Calculated properties

1. elementary step CH₃CH₂C(O)CHCHCHCHCH* + O* → CH₃CH₂C(O)CHCHCCHCH* + OH* on Mo(110): rev-vdW-DF2 (remark: not checked against measurements) reaction energy with each species adsorbed separately 0.63 eV
2. a-SiO₂ (4.1 OH/nm²), reaction [C2H3O2]* + Hf(OtBu)4 → OtBu* + [C2H3O2]Hf(OtBu)3 (Hf(OtBu)4 = tetrakis(tert-butoxo)hafnium) at a full inhibitor layer of acetic acid (bound by AcOH + OH* → C2H3O2* + H2O; 3.4 per nm²), slab cell with a surface area of 1.45 nm²: optB88-vdW//r2SCAN+rVV10 (remark: not checked against measurements; one patch of a glass that a learned potential made; the slab has a lower form) reaction energy before product desorption, relative to the separated reactants -1.56 eV, ΔE_r for non-interacting reactants going to non-interacting products -0.18 eV
3. a-Al₂O₃ (7.2 OH/nm²), reaction O-[C4H12NSi]* + MoO2Cl2 → O-MoOCl2(O[C4H12NSi])* at a full inhibitor layer of bis(dimethylamino)dimethylsilane (bound by SiMe2(NMe2)2 + H* → SiC4H12N* + C2H7N; 1.8 per nm²), less one molecule per cell,, slab cell with a surface area of 1.11 nm²: optB88-vdW//r2SCAN+rVV10 (remark: not checked against measurements; one patch of a glass that a learned potential made; other bonds change too; the slab has a lower form) reaction energy before product desorption, relative to the separated reactants -1.09 eV
4. conversion of RuCl₂(CO)₃* + SiH₃* to RuCl(CO)₃* + SiH₃Cl* on the Ru/Si-terminated (110) slab of RuSi in its CsCl-type phase: r2SCAN+rVV10//rev-vdW-DF2 (remark: this method puts whole depositions too far uphill) reaction energy with each species adsorbed separately -0.60 eV
5. Cl loss from Ta(CH₃)₃Cl₂* to give Ta(CH₃)₃Cl* and Cl* on the N-terminated (101̄1) facet of epsilon-TaN: r2SCAN+rVV10//rev-vdW-DF2 (remark: this method puts whole depositions too far uphill) reaction energy with each species adsorbed separately -1.46 eV
6. the reaction CoH* + H* → Co* + H2* on Co(0001): RPBE//rev-vdW-DF2 (remark: this method puts whole depositions too far uphill) reaction energy with each species adsorbed separately 0.46 eV
7. amorphous TiO2 with 4.1 OH per nm², reaction OH* + aniline → NHPh* + H2O, 1.46 nm² cell: optB88-vdW//r2SCAN+rVV10 (remark: not checked against measurements; one patch of a glass that a learned potential made) reaction energy before product desorption, relative to the separated reactants -0.86 eV, ΔE_r for non-interacting reactants going to non-interacting products -0.09 eV, desorption energy of the gaseous by-product 0.77 eV
8. bare Cu(111) surface, reaction Ta(NMe2)5 → C10H29N5Ta* + H* (by C-H scission; Ta(NMe2)5 = pentakis(dimethylamido)tantalum) at a full inhibitor layer of acetylacetone (enol) (bound by Hacac → C5H7O2* + ½ H2; 2.7 per nm²), slab cell with a surface area of 1.48 nm²: optB88-vdW//r2SCAN+rVV10 (remark: not checked against measurements; a product has no bond to the surface, and might desorb; the inhibitors move aside, over an unknown barrier) reaction energy before product desorption, relative to the separated reactants -0.18 eV
9. splitting of surface-bound MoF into surface-bound Mo and F atoms on (101̄1)-oriented, Si-terminated hexagonal MoSi₂: optB88-vdW//rev-vdW-DF2 (remark: this method puts whole depositions too far uphill) reaction energy with each species adsorbed separately 0.56 eV
10. bare TiN(100), reaction ZrCl4 → ZrCl3* + Cl* at a full inhibitor layer of butanethiol (bound by BuSH → C4H9S* + ½ H2; 5.6 per nm²), less one molecule per cell,, 1.78 nm² cell: rev-vdW-DF2//r2SCAN+rVV10 (remark: not checked against measurements; other bonds change too; the inhibitors move aside, over an unknown barrier; the reference layer relaxed to a lower form) reaction energy before product desorption, relative to the separated reactants -0.33 eV
11. the reaction Al(C2H5)I* → Al(C2H5)* + I* on Al-terminated Al3Ta(110): optB88-vdW//rev-vdW-DF2 (remark: this method puts whole depositions too far uphill) reaction energy with each species adsorbed separately 0.33 eV
12. SiClOCH₃_ads → SiOCH₃_ads + Cl_ads on silicon-terminated TaSi₂(101̄2): rev-vdW-DF2 (remark: not checked against measurements) reaction energy with each species adsorbed separately -0.40 eV